Calculated properties

Q: What does DFT-PBEsol give for In interstitial migration in o-hafnia (space group #29) (path: the lowest for long-range travel along one line, charge +3) (remark: depends on the cell's size; not checked against measurements)?
A: The ΔP_min, lowest principal value of the transition-state elastic dipole tensor less the orientational average of the ground-state one (P > 0 for expansion) is -13.3 eV, the intermediate principal value of the saddle-point elastic dipole tensor relative to the orientation-averaged ground state (positive = expansive) is 0.9 eV and the max. principal value of the migration dipole tensor, transition state minus orientational average of the ground state (> 0 for expansion) is 20.8 eV.